YPdAgAu (F-43m) by DFT (r2SCAN) => DOS(EF) 0.37 per eV per atom
ScCuZn (Amm2) by DFT (r2SCAN) => DOS(EF) 0.61 per eV per atom
Nb3Co6Si2 (Im-3m) by DFT (r2SCAN) => DOS(EF) 0.76 per eV per atom
Ag3TiS4 (P-43m) by r²SCAN+rVV10 => DOS(EF) 0.54 per eV per atom